First-principles data

At the transition-state theory on rev-vdW-DF2//r²SCAN+rVV10 level, the reaction Ru(tmm)(CO)3 → Ru(tmm)(CO)2* + CO (Ru(tmm)(CO)3 = tricarbonyl(trimethylenemethane)ruthenium) at a full inhibitor layer of acetic acid (bound by AcOH + OH* → C2H3O2* + H2O; 5.4 per nm²) on amorphous Al2O3 with 7.2 OH per nm² (1.11 nm² cell, gas at 10 Pa) (remark: not checked against measurements; a higher saddle may lie on the way; a surface atom is drawn up, over an unknown barrier; an unconfirmed saddle; one patch of a glass that a learned potential made; the reference layer relaxed to a lower form; the slab has a lower form; with estimated vibrations) shows a log10 of the net rate per site in s⁻¹ at 150 °C, ignoring competing reactions of -32.3, a log10 of the net rate per site in s⁻¹ at 250 °C, ignoring competing reactions of -26.2 and a log10 of the net rate per site in s⁻¹ at 350 °C, ignoring competing reactions of -22.0.
At the transition-state theory on r²SCAN+rVV10 level, the reaction O-H* + MoO2Cl2 → O-MoO2Cl* + HCl at a full inhibitor layer of trimethoxy(propyl)silane (bound by Si(nPr)(OMe)3 + H* → SiC5H13O2* + CH4O; 2.8 per nm²), less one molecule per cell, on a-SiO2 (4.1 OH/nm²) (surface cell area 1.45 nm², p = 10 Pa) (remark: not checked against measurements; one patch of a glass that a learned potential made; the slab has a lower form; with estimated vibrations) shows a log10 of the net rate per site in s⁻¹ at 250 °C, ignoring competing reactions of -0.4, a log10 of the net rate per site in s⁻¹ at 400 °C, ignoring competing reactions of -0.4 and a log10 of the net rate per site in s⁻¹ at 550 °C, ignoring competing reactions of -0.4.
According to transition-state theory on rev-vdW-DF2//r²SCAN+rVV10, the reaction HfCl4 → HfCl3* + Cl* at a full inhibitor layer of aniline (bound by aniline + OH* → C6H6N* + H2O; 4.2 per nm²) on a-HfO2 (6.7 OH/nm²) (surface cell area 1.19 nm², p = 10 Pa) (remark: not checked against measurements; an unconfirmed saddle; one patch of a glass that a learned potential made; other bonds change too; the product can fall back, so it assumes a further step that takes 1 s; with estimated vibrations) has a log10 of the net rate per site in s⁻¹ at 150 °C, ignoring competing reactions of -28.6, a log10 of the net rate per site in s⁻¹ at 250 °C, ignoring competing reactions of -25.8 and a log10 of the net rate per site in s⁻¹ at 350 °C, ignoring competing reactions of -23.8.
According to transition-state theory on rev-vdW-DF2//r²SCAN+rVV10, the reaction Mo(PhEt)2 → Mo(PhEt)* + PhEt* (Mo(PhEt)2 = bis(ethylbenzene)molybdenum) at a full inhibitor layer of acetylacetone (enol) (bound by Hacac → C5H7O2* + ½ H2; 3.4 per nm²), less one molecule per cell, on clean TiN(100) surface (surface cell area 1.78 nm², p = 10 Pa) (remark: not checked against measurements; from a constrained structure, not a true saddle; its electronic state is in doubt; the final products' energy is unknown; with estimated vibrations) has a log10 of the net rate per site in s⁻¹ at 150 °C, ignoring competing reactions of -62.2, a log10 of the net rate per site in s⁻¹ at 250 °C, ignoring competing reactions of -50.6 and a log10 of the net rate per site in s⁻¹ at 350 °C, ignoring competing reactions of -42.8.
At the transition-state theory on r²SCAN+rVV10 level, the reaction N-[C4H8O]* + Hf(OtBu)4 → N-Hf(OtBu)3* + [C4H8O]OtBu* (Hf(OtBu)4 = tetrakis(tert-butoxo)hafnium) at a full inhibitor layer of butanal (bound by butanal → C4H8O*; 0.9 per nm²) on a-Si3N4 with 4.3 NH2/nm² and 4.3 NH/nm² (surface cell area 1.16 nm², p = 10 Pa) (remark: not checked against measurements; a higher saddle may lie on the way; an unconfirmed saddle; crowded by its periodic images; its edge-sharing tetrahedra may be unusually reactive; one patch of a glass that a learned potential made; the product can fall back, so it assumes a further step that takes 1 s; the slab has a lower form; with estimated vibrations) shows a log10 of the net rate per site in s⁻¹ at 150 °C, ignoring competing reactions of -22.4, a log10 of the net rate per site in s⁻¹ at 250 °C, ignoring competing reactions of -21.0 and a log10 of the net rate per site in s⁻¹ at 350 °C, ignoring competing reactions of -20.8.
According to transition-state theory on optB88-vdW//r²SCAN+rVV10, the reaction MoCl5 → MoCl4* + Cl* at a full inhibitor layer of (dimethylamino)trimethylsilane (bound by SiMe3(NMe2) → SiC5H14N* + ½ H2; 1.9 per nm²), less one molecule per cell, on bare Ru(0001) (1.57 nm² cell, gas at 10 Pa) (remark: not checked against measurements; its electronic state is in doubt; other bonds change too; the product can fall back, so it assumes a further step that takes 1 s; with estimated vibrations) has a log10 of the net rate per site in s⁻¹ at 250 °C, ignoring competing reactions of 2.5, a log10 of the net rate per site in s⁻¹ at 400 °C, ignoring competing reactions of 2.1 and a log10 of the net rate per site in s⁻¹ at 550 °C, ignoring competing reactions of 1.8.
According to transition-state theory on r²SCAN+rVV10, the reaction Mo(NMe2)4 → Mo(NMe2)3* + NMe2* (Mo(NMe2)4 = tetrakis(dimethylamido)molybdenum) at a full inhibitor layer of (dimethylamino)trimethylsilane (bound by SiMe3(NMe2) → SiC5H14N* + ½ H2; 2.0 per nm²) on bare molybdenum(110) (surface cell area 1.54 nm², p = 10 Pa) (remark: not checked against measurements; a structure isn't fully relaxed; from a constrained structure, not a true saddle; the final products' energy is unknown; the inhibitors move aside, over an unknown barrier; the top may be a constrained point on the way into the layer; with estimated vibrations) has a log10 of the net rate per site in s⁻¹ at 150 °C, ignoring competing reactions of -33.6, a log10 of the net rate per site in s⁻¹ at 250 °C, ignoring competing reactions of -28.1 and a log10 of the net rate per site in s⁻¹ at 350 °C, ignoring competing reactions of -24.4.